{"formula": "ordered K₁.₅Li₀.₅MoO₄", "sg": "P-3m1", "xc": "HSE06", "calculated band gap [eV]": 6.0}
{"formula": "HoCuS2", "sg": "Pnma", "xc": "HSE06", "remark": "4f levels left out", "calculated band gap [eV]": 2.6}
{"formula": "BaN₄", "sg": "P-1", "xc": "HSE06", "calculated band gap [eV]": 0.0}
{"formula": "Y₂Te₂Se", "sg": "Ibam", "xc": "r2SCAN+rVV10", "calculated band gap [eV]": 0.1}